cesium thallium trichloride (CsTlCl₃) (space group Fm-3m), +2% uniaxial strain along [110]; rSCAN; total energy per atom referenced to zero strain: 0.357 meV atom⁻¹; uniaxial normal stress (compression negative): 0.210 GPa